First-principles data

With r²SCAN-D4//ωB97X-D3(BJ), we obtain for the gas-phase dissociative electron attachment e⁻ + BCl(OtBu) → BCl + OtBu⁻ (remark: not checked against measurements) a thermochemical threshold at 0 K of 2.73 eV.
Calculations on a substrate-free layer, 1.71 nm thick, parallel to the (0001) plane of hexagonal Ru (space group P6_3/mmc) (8 atomic layers thick, top surface covered by an ordered hydrogen overlayer at 7.9 atoms nm⁻², T = 300 K, current ∥ [1-100]) with RPBE on rescaled r²SCAN geometries (remark: not checked against measurements) yield a ballistic conductance per unit width of 31.3 G₀/nm, an area-normalized ballistic conductance of 1.41 ×10¹⁵ S/m², a ballistic conductance per unit area normalised by its bulk value of 1.02, a CRTA conductivity divided by the bulk value at identical τ of 0.808 and a G_bal/G_bal,clean along the same crystal direction of 0.954.
Calculations on the Al(C2H5)3Cl adsorbate on the Al/Ir-terminated IrAl(110) facet with rev-vdW-DF2 (remark: this method missed its lab check; a bond is so stretched that an adsorbate may be little more than its pieces; some starts fell apart, so it may be short-lived) yield an E_f (vs. Al(s), CH4(g), HCl(g), H2(g)) of 1.53 eV.
With DFT-HSE06, we obtain for germanium replacing phosphorus in zinc-blende GaP (remark: not checked against measurements) a zero-phonon line for electron capture in charge state 0 of 1.86 eV, a lattice relaxation energy for electron capture by the 0 charge state of 0.25 eV, a mean energy of the phonons coupled to electron capture by a center of charge 0 of 33 meV, a lower limit of the Huang-Rhys parameter for electron capture at q = 0 of 7.8, a classical CC-diagram barrier to nonradiative electron trapping by a defect of charge 0 of 2.54 eV and a luminescence peak if a centre of charge 0 captures an electron radiatively of 1.60 eV.
With LC-ωPBE, we obtain for a Ge dangling bond back-bonded to three Ge atoms near the GeO2/Ge(001) interface (1.5 Å into the Ge from interface 2, total charge 0, reaction: Ge• + H2 → Ge-H + H) (remark: one path at one site in one model; the released atom ends up bonded, not free; not checked against measurements) a back-reaction barrier, Eb,rev of 0.36 eV.
With HSE06 on r²SCAN geometries, we obtain for B-substituted 4H-SiC (P63mc, dopant concentration 7.6×10²⁰ cm⁻³, 1.56% of C positions) (charge-neutral periodic doping, quasicubic site bonded to 4 silicon atoms, cell fixed to the undoped r2SCAN lattice, dopant site symmetry 3m, no spin-orbit interaction) (remark: not checked against measurements; another form is close in energy, and other methods may prefer it; its carriers are neither clearly free nor bound) a doping-induced shift of the lowest level of the split conduction band edge (minority spin) of 0.019 eV, a spectral weight of the lowest level of the split conduction band edge (minority spin) of 65 %, a ΔE on doping, 2nd-lowest split CBM level (minority spin) of 0.092 eV and a minority-spin spectral weight carried by the second-lowest level arising from the splitting of the conduction band minimum (CBM) of 30 %.
With LAK on r²SCAN geometries, we obtain for a Zn atom (bonded to 4 O at 1.99 to 2.03 Å) in amorphous Ga-Zn oxide (Ga:Zn = 2:1) (defect-free, quenched sample 2) (remark: such values missed their lab check; a learned potential made the glass) a C_Q (e²qQ/h) of ⁶⁷Zn of 8.8 MHz.
Calculations on the gas-phase reaction PCl4 → PCl3 + Cl with CCSD(T)//PBE0-D3(BJ) yield a BDE at 298 K of 79.6 kJ mol⁻¹.
With harmonic transition-state theory on rev-vdW-DF2, we obtain for the reaction Al(N(CH3)2)(MeCp)* → Al(N(CH3)2)* + (MeCp)* on Al/Sc-terminated Al3Sc(111) (remark: this method missed its lab check on barriers; the surface itself rearranges) a log10(kf/s⁻¹) at 200 °C of 9.2, a log10(kf/s⁻¹) at 300 °C of 9.7, a log10(kf/s⁻¹) at 400 °C of 10.2 and a lg(k_rev/s⁻¹) at 300 °C, site-normalised, unit coverages of 6.5.
Calculations on the aqueous equilibrium [V(H2O)6]³⁺ ⇌ [V(OH)(H2O)5]²⁺ + H⁺ with ωB97M-V/C-PCM//B3LYP-D4 with no outer waters and a literature proton hydration energy (remark: the same calculation in ωB97M-V/SMD missed its lab check) yield a −log₁₀ Ka (T = 25 °C) of -14.8.
With optB88-vdW//rev-vdW-DF2, we obtain for the reaction Ir(acac)3* → Ir(acac)2* + acac* on Ir(111) precovered with 3.7 NH per nm² (1.61 nm² cell, acac: acetylacetonate) (remark: the same calculation in rev-vdW-DF2 missed its lab check on clean surfaces' barriers; the search may have missed a lower arrangement of the layer) a forward activation barrier from the adsorbed reactant of 1.73 eV and an ETS relative to the gas-phase reactant of 0.25 eV.
Calculations on a lithium interstitial in monoclinic HfO2 (charge 0, spin 1/2, about C1 symmetry, nucleus: Hf with 7 O at 2.03 to 2.25 Å, 3.65 Å from the atom with the most spin) with DFT-HSE06 (remark: hardly checked against measurements for such a metal; this charge is never the stable one; the orbital term is left out, and may be large; the isotropic part lacks core polarization) yield a Hf-177 isotropic HFCC of 9.59 MHz and a ¹⁷⁷Hf anisotropic hyperfine parameter b (A∥ = a + 2b) of -0.34 MHz.